First-principles data

Within r²SCAN+rVV10, a neutral Al-on-Ir antisite in Ti3Ir2NiInAl2 (space group Amm2) (27-atom cell, from the pure elements) (remark: doubtful: it includes the strain energy of another functional's geometry) is found to have a defect formation energy of 1.71 eV.
A Se$_{\mathrm{S}}^{0}$ center (site 2 of 3) in Pb$_{7}$S$_{3}$Se$_{4}$ (space group No. 8) (42-atom host supercell, chemical potentials taken from the elemental phases) was studied in LAK (remark: doubtful: it includes the strain energy of another functional's geometry), where its defect formation energy equals 0.30 eV.
Within SOGGA, a S$_{\mathrm{Pd}}^{0}$ center in PdSnS (space group No. 198) (24-atom host supercell, chemical potentials taken from the elemental phases) is found to have a defect formation energy of 1.25 eV.
Within DFT (r2SCAN), a La$_{\mathrm{Y}}^{0}$ center (site 1 of 2) in LaY$_{3}$Te$_{4}$ (space group No. 65) (32-atom host supercell, chemical potentials taken from the elemental phases) is found to have a defect formation energy of -0.35 eV.